crystal	symmetry	case	theory	remark	formation energy [eV]
AlCa<sub>5</sub>Ga<sub>2</sub>	Fmmm	neutral vacancy on the Ca sublattice (14-fold site), 32-atom cell, from the pure elements	HSE	doubtful: it includes the strain energy of another functional's geometry	1.43
ordered Hf<sub>0.75</sub>Ti<sub>0.25</sub>S<sub>0.25</sub>Se<sub>1.75</sub>	P3m1	neutral interstitial Li atom, 36-atom cell, from the pure elements	rev-vdW-DF2	doubtful: it includes the strain energy of another functional's geometry	-1.48
CaMg8Al4	C2/m	neutral Mg vacancy (12-fold site), 26-atom cell, from the pure elements	MACE-MPA-0 (machine-learned potential)	-	0.76
ordered TaW<sub>2.5</sub>Mo<sub>0.5</sub>	Pbam	neutral vacancy on the Ta sublattice, 32-atom cell, from the pure elements	r²SCAN	-	5.19
Al<sub>5</sub>BaPd<sub>2</sub>	Immm	neutral vacancy on the Ba sublattice, 32-atom cell, from the pure elements	r²SCAN	-	3.69
Hf3Sn2S2Se8	P-3m1	neutral Se vacancy (site 4 of 4), 45-atom cell, from the pure elements	PET-OMat-S+D3(BJ) (machine-learned potential)	-	3.33
PtSiTi	Pnma	neutral vacancy on the Pt sublattice, 24-atom cell, from the pure elements	HSE	doubtful: it includes the strain energy of another functional's geometry	3.39
Ag<sub>4</sub>AuGa	Amm2	neutral Au on the Ga site, 36-atom cell, from the pure elements	PET-MAD-S 1.6 (machine-learned potential)	-	-0.30